Computed values

PBE+D3 run on 3C-SiC finished: ΔE_f = -0.27 eV per atom; vs measured: formation enthalpy = -62.7 kJ/mol (3C, 298 K)
MACE-MPA-0 (machine-learned potential) run on Ce1 Sb1 Si2 Ti2 in P4mm finished: ΔE_f = -0.43 eV per atom
PET-OMat-S+D3(BJ) (machine-learned potential) run on O2 Si1 in I4̄2d finished: frequency of the lowest Γ-point optical mode (negative values denote imaginary frequencies) = 157.9 cm⁻¹
HSE06@PBE run on CdZn2S3 in P3m1 finished: calculated direct gap E_g,dir = 2.664 eV